[PBEsol on r2SCAN geometries] monoclinic HfO2(010) between Mo(110) electrodes, model's 2 Mo atoms bonded to eight Mo and one O in the electrode in a stack (remark: atoms' shifts narrowly missed their lab check; one small model of the interface): mean Mo 3d binding energy minus its electrode-interior mean in the initial-state picture = -0.10 eV, lowest Mo 3d binding energy shift in the initial-state approximation, relative to the average binding energy in the electrode interior = -0.15 eV, highest Mo 3d binding energy shift in the initial-state approximation, relative to the average binding energy in the electrode interior = -0.05 eV
[PBEsol on HSE06+D3(BJ) geometries] h-BN on monolayer MoS2, model's 26 Mo atoms bonded to six S in the monolayer MoS2 in a stack (remark: atoms' shifts narrowly missed their lab check; one small model of the interface): mean initial-state Mo 3d binding-energy shift (relative to the mean line inside the monolayer MoS2) = 0.00 eV, lowest initial-state Mo 3d binding-energy shift (relative to the mean line inside the monolayer MoS2) = -0.01 eV, highest initial-state Mo 3d binding-energy shift (relative to the mean line inside the monolayer MoS2) = 0.01 eV
[PBEsol on r2SCAN geometries] a-Al2O3 between molybdenum (110) contacts, model's 3 Mo atoms bonded to eight Mo, one Al and one O in the electrode in a stack (remark: atoms' shifts narrowly missed their lab check; one small model of the interface; the stack has a lower, rebuilt form): mean Mo 3d binding energy minus its electrode-interior mean in the initial-state picture = 0.00 eV, lowest Mo 3d binding energy shift in the initial-state approximation, relative to the average binding energy in the electrode interior = -0.06 eV, highest Mo 3d binding energy shift in the initial-state approximation, relative to the average binding energy in the electrode interior = 0.08 eV